DFT results

According to DFT-HSE06, Hf2TiCrN4 (space group Pmm2, #25) (biaxial ε_∥ = +0.8%, (100) plane) has a calculated energy band gap of 0.00 eV.

According to optB88-vdW, Sc4Mn4PbSi3 (space group I4mm) (no spin) has a calculated energy band gap of 0.00 eV.

At the DFT-HSE06 level, FeCoGa (space group P63/mmc) shows a calculated energy band gap of 0.00 eV.

At the DFT-PBEsol level, Hf4FeCu3 (space group Pmmm) (+2.4% biaxial strain in the (001) plane, other dimensions held) shows a calculated energy band gap of 0.00 eV.